DFT results

Within r2SCAN meta-GGA, Ba1 H8 Mg2 Mn1 (space group No. 164) is found to have a hole mass (in the ab plane) of 5.7 m_e.

Br8 Li3 Np1 (space group No. 12) was studied in r2SCAN+rVV10, where its hole mass (at 8° from the normal to the ab plane) equals 3.7 m_e, its hole mass (along b) equals 4.8 m_e and its hole mass (at 8° from a) equals 8.4 m_e.

Within r2SCAN meta-GGA, Ca2HgO2Cl2 (space group C2/m) is found to have a hole mass (at 3° from a) of 1.8 m_e, a hole mass (along b) of 4.6 m_e and a hole mass (at 3° from the normal to the ab plane) of 5.3 m_e.

Within r2SCAN meta-GGA, Ir1 S1 Sn3 (space group No. 15) is found to have a hole mass (along b) of 0.072 m_e, a hole mass (at 2° from [10−1]) of 0.076 m_e and a hole mass (at 2° from [101]) of 0.23 m_e.

Mo4 O15 Y2 (space group No. 14) was studied in r2SCAN meta-GGA, where its hole mass (along a) equals 6.4 m_e, its hole mass (along b) equals 14 m_e and its hole mass (normal to the ab plane) equals 37 m_e.

Within r2SCAN+U+rVV10, Br3 Mn1 (space group No. 2) is found to have a hole mass (at 8° from [1−10]) of 2.1 m_e, a hole mass (at 20° from [11−1]) of 6.7 m_e and a hole mass (at 10° from [111]) of 12 m_e.

Within r2SCAN+rVV10, Rb5 Te3 (space group No. 87) is found to have a hole mass (in the ab plane) of 6.5 m_e and a hole mass (along c) of 3.7 m_e.

C$_{3}$H$_{2}$K$_{2}$O$_{5}$ (space group No. 14) was studied in r2SCAN+rVV10, where its hole mass (along b) equals 17 m_e and its hole mass (at 3° from the normal to the bc plane) equals 31 m_e.

C$_{10}$H$_{10}$N$_{4}$ (space group No. 2) was studied in r2SCAN+rVV10, where its hole mass (at 23° from the normal to the ac plane) equals 10 m_e, its hole mass (at 17° from [011]) equals 16 m_e and its hole mass (at 25° from a) equals 30 m_e.

HgGa2Se2S2 (space group C2) was studied in r2SCAN+rVV10, where its hole mass (at 13° from c) equals 0.40 m_e, its hole mass (along b) equals 0.85 m_e and its hole mass (at 13° from the normal to the bc plane) equals 0.95 m_e.

CaZnGe2N4 (space group I-4) was studied in r2SCAN meta-GGA, where its hole mass (in the ab plane) equals 2.6 m_e and its hole mass (along c) equals 2.8 m_e.

Within r2SCAN meta-GGA, F8 Sr1 Y2 (space group No. 12) is found to have a hole mass (at 15° from [10−1]) of 3.7 m_e, a hole mass (along b) of 12 m_e and a hole mass (at 13° from [101]) of 18 m_e.

Within r2SCAN meta-GGA, Cd1 Mg1 S2 (space group No. 1) is found to have a hole mass (at 6° from a) of 0.59 m_e, a hole mass (at 7° from c) of 4.6 m_e and a hole mass (at 4° from the normal to the ac plane) of 13 m_e.

Within r2SCAN+rVV10, Sr2CeThP4 (space group P2/m) is found to have a hole mass (along b) of 0.71 m_e, a hole mass (at 6° from the normal to the bc plane) of 0.84 m_e and a hole mass (at 6° from c) of 1.2 m_e.

C22H38N2O6S2 (space group P-1) was studied in r2SCAN+rVV10, where its hole mass (along a) equals 8.6 m_e.

K4 O8 Pb3 (space group No. 166) was studied in r2SCAN meta-GGA, where its hole mass (in the ab plane) equals 4.2 m_e and its hole mass (along c) equals 13 m_e.

La2Al4O9 (space group Pbam) was studied in r2SCAN meta-GGA, where its hole mass (along a) equals 3.3 m_e, its hole mass (along b) equals 9.6 m_e and its hole mass (along c) equals 10 m_e.

LuRhO$_{3}$ perovskite was studied in r2SCAN meta-GGA, where its hole mass (along a) equals 2.7 m_e, its hole mass (along b) equals 3.4 m_e and its hole mass (along c) equals 3.6 m_e.

Within r2SCAN+rVV10, C$_{14}$H$_{24}$N$_{6}$O$_{12}$S$_{2}$Zn (space group No. 2) is found to have a hole mass (at 5° from a) of 4.6 m_e and a hole mass (at 11° from the normal to the ac plane) of 8.3 m_e.

Ag1 Br1 Ca1 Se1 (space group No. 166) was studied in r2SCAN+rVV10, where its hole mass (in the ab plane) equals 1.7 m_e and its hole mass (along c) equals 7.4 m_e.

Within r2SCAN meta-GGA, Ba5 Cl1 O15 Os3 (space group No. 185) is found to have a hole mass (along c) of 21 m_e.

Al3 Cs2 F12 K1 (space group No. 166) was studied in r2SCAN meta-GGA, where its hole mass (in the ab plane) equals 16 m_e and its hole mass (along c) equals 24 m_e.

O7 Ra3 Tc2 (space group No. 139) was studied in r2SCAN meta-GGA, where its hole mass (in the ab plane) equals 3.5 m_e and its hole mass (along c) equals 18 m_e.

Cl2 Cu3 O6 Se2 (space group No. 2) was studied in r2SCAN meta-GGA, where its hole mass (at 6° from the normal to the ac plane) equals 2.6 m_e, its hole mass (at 6° from [101]) equals 7.5 m_e and its hole mass (at 20° from [10−1]) equals 44 m_e.

Within r2SCAN meta-GGA, Ba1 O3 Te1 (space group No. 4) is found to have a hole mass (along b) of 6.9 m_e, a hole mass (at 2° from a) of 11 m_e and a hole mass (at 2° from the normal to the ab plane) of 22 m_e.

CoPt(NH$_{3}$)$_{4}$(C$_{2}$O$_{4}$)$_{2}$·4H$_{2}$O (space group No. 23) was studied in r2SCAN+U+rVV10, where its hole mass (along b) equals 15 m_e and its hole mass (along a) equals 37 m_e.

Within r2SCAN+rVV10, Br1 K1 S6 (space group No. 2) is found to have a hole mass (at 24° from a) of 1.1 m_e, a hole mass (at 7° from [1−11]) of 2.6 m_e and a hole mass (at 24° from the normal to the ac plane) of 3.5 m_e.

Na2Ni3Cl8 (space group R-3m) was studied in r2SCAN+U, where its hole mass (in the ab plane) equals 2.1 m_e.

ZrS2 (space group I4/m) was studied in r2SCAN+rVV10, where its hole mass (in the ab plane) equals 0.69 m_e and its hole mass (along c) equals 1.1 m_e.

Within r2SCAN meta-GGA, LaCuSnS3 (space group Pnma) is found to have a hole mass (along b) of 0.72 m_e, a hole mass (along a) of 1.9 m_e and a hole mass (along c) of 2.4 m_e.

Cd1 P2 Rb2 Se6 (space group No. 14) was studied in r2SCAN+rVV10, where its hole mass (along b) equals 0.86 m_e, its hole mass (at 14° from the normal to the bc plane) equals 1.1 m_e and its hole mass (at 14° from c) equals 8.8 m_e.

Within r2SCAN meta-GGA, PbBiF7 (space group P21) is found to have a hole mass (at 7° from the normal to the ab plane) of 0.39 m_e, a hole mass (along b) of 1.6 m_e and a hole mass (at 7° from a) of 2.5 m_e.